According to hybrid DFT (HSE06), the AlB2As3 (100) surface in No. 119 (8.9 Å film) (remark: doubtful: it includes the strain energy of another functional's geometry) has a surface energy γ of 1.0 J/m².
At the HISS level, the Ti5NiGa4 (110) surface in No. 123 (7.8 Å film) (remark: doubtful: it includes the strain energy of another functional's geometry) shows a surface energy γ of 1.8 J/m².
According to DFT (r2SCAN), the Sc2S2Te (010) surface in No. 71 (12.6 Å film) has a surface energy γ of 0.4 J/m².
According to DFT (r2SCAN), the Pt4CuGa (100) surface in No. 12 (11.0 Å film) has a surface energy γ of 1.8 J/m².
At the DFT (r2SCAN) level, the Zr2Co2Al (010) surface in No. 71 (13.0 Å film) shows a surface energy γ of 2.2 J/m².
According to MACE-MPA-0 (machine-learned potential), the In5As2Sb3 (11-20) surface in No. 166 (4.1 Å film) has a surface energy γ of 0.2 J/m².
According to DFT (r2SCAN), the Sr2Ir2Si (100) surface in No. 15 (9.6 Å film) has a surface energy γ of 1.0 J/m².
At the LDA+U level, the CmO2 (110) surface in No. 225 (9.5 Å film) shows a surface energy γ of 1.3 J/m².
At the hybrid DFT (HSE06) level, the Pd5Au4Bi (110) surface in No. 123 (4.7 Å film) (remark: doubtful: it includes the strain energy of another functional's geometry) shows a surface energy γ of 0.9 J/m².
At the rev-vdW-DF2 level, the Sc4Pd2Al (0001) surface in No. 166 (14.7 Å film) (remark: doubtful: it includes the strain energy of another functional's geometry) shows a surface energy γ of 1.1 J/m².
According to hybrid DFT (HSE06), the (100) surface of LiCdPSe4 in I-4 (15.4 Å film) has a surface energy γ of 0.2 J/m².
At the DFT (PBEsol) level, the LaHg2 (11-20) surface in No. 191 (5.0 Å film) shows a surface energy γ of 0.9 J/m².